the Si surface vacancy on MnP-structured IrSi(010) with mixed Ir–Si termination (ideal cut) was studied in RPBE + transition-state theory with r2SCAN vibrations (remark: the same calculation in r2SCAN missed its lab check on pure metals' adatoms; the perfect crystal would probably distort at 0 K; a lower path may exist; this ideal face wouldn't be stable in equilibrium; the crystal distorts easily, so it may depend on the cell; may not be converged with the cell's size), where its log10 of the surface mass-transport diffusivity δD in cm³/s at 100 °C (across [100], stoichiometric crystal) equals -30.9, its log10 of the surface mass-transport diffusivity δD in cm³/s at 300 °C (across [100], stoichiometric crystal) equals -23.2 and its log10 of the surface mass-transport diffusivity δD in cm³/s at 400 °C (across [100], stoichiometric crystal) equals -21.1. Within r2SCAN + transition-state theory with r2SCAN vibrations, the Si vacancy on Ni/Si-terminated fluorite NiSi2(331) (ideal cut, lowest-energy termination) (remark: this method missed its lab check on pure metals' adatoms; which defect holds an off-stoichiometry is unsure; this ideal face wouldn't be stable in equilibrium) is found to have a log10 of the surface mass-transport diffusivity δD in cm³/s at 100 °C (along [-110], stoichiometric crystal) of -38.9, a log10 of the surface mass-transport diffusivity δD in cm³/s at 300 °C (along [-110], stoichiometric crystal) of -28.3 and a log10 of the surface mass-transport diffusivity δD in cm³/s at 400 °C (along [-110], stoichiometric crystal) of -25.3.